Computed values

FeNi₅Zn₂C₂ (I4/mmm)
functional: DFT-r2SCAN
density of states within about 0.4 eV of the Fermi level: 0.599 states/eV per atom
highest zone-centre vibration of the computed cell: 827.0 cm⁻¹
energy of mixing from Fe3ZnC and Ni3ZnC in the Pm-3m structure: 30.04 meV/atom

Ba₄Zr₃PbO₁₂ (Im3̄m), -0.8% [111] uniaxial strain
functional: DFT-HSE06
lowest optical phonon at the zone centre (negative if imaginary): 46.64 cm⁻¹